Calculated properties

According to RPBE-D3//r2SCAN+rVV10, WCl5 adsorbed at the bare (110) facet of In0.5Ga0.5As (associative (non-dissociative) adsorption at 0.69 nm⁻²) (remark: the same calculation in r2SCAN+rVV10 missed its lab check; the gap nearly closes, so it's sensitive to the cell and method; the alloy is an ordered stand-in) has an E_slab+ads − E_slab − E_ads,free of -1.73 eV.